We ran r2SCAN, from the Fermi surface on TiFeSb (#216) and found that its mean plasma frequency is 3.17 eV.
We ran r2SCAN, from the Fermi surface on CoNi3N (#221) and found that its mean plasma frequency is 4.06 eV.
When Y5Si3 (#193) is calculated with r2SCAN+rVV10, from the Fermi surface, the mean plasma frequency is 1.68 eV.
We ran r2SCAN, from the Fermi surface on ZrTiNi2P2 (P21/m) and found that its mean plasma frequency is 2.22 eV.
We ran r2SCAN+rVV10, from the Fermi surface on SrGa3 (I41/amd) and found that its mean plasma frequency is 3.68 eV.
We ran r2SCAN, from the Fermi surface on ScIrAs (#62) and found that its mean plasma frequency is 2.74 eV.
We ran r2SCAN+rVV10, from the Fermi surface on SrAgGe (#194) and found that its mean plasma frequency is 4.25 eV.
We ran r2SCAN+rVV10, from the Fermi surface on K2SrAu3Sb3 (#193) and found that its mean plasma frequency is 3.58 eV.
We ran r2SCAN+rVV10, from the Fermi surface on Sr2PtGaGe2 (#44) and found that its mean plasma frequency is 3.86 eV.
We ran r2SCAN, from the Fermi surface on NbFeRu2 (#123) and found that its mean plasma frequency is 3.89 eV.
We ran r2SCAN, from the Fermi surface on La7Pt3 (#186) and found that its mean plasma frequency is 1.74 eV.
We ran r2SCAN+rVV10, from the Fermi surface on TiTa2Te6 (#162) and found that its mean plasma frequency is 3.71 eV.
When PaRuSn (P-62m) is calculated with r2SCAN, from the Fermi surface, the mean plasma frequency is 1.79 eV.
We ran r2SCAN, from the Fermi surface on Y2C2I (C2/c) and found that its mean plasma frequency is 2.84 eV.
We ran r2SCAN, from the Fermi surface on UGa3 (#221) and found that its mean plasma frequency is 5.16 eV.
When Sr2Pt2I (#194) is calculated with r2SCAN+rVV10, from the Fermi surface, the mean plasma frequency is 2.83 eV.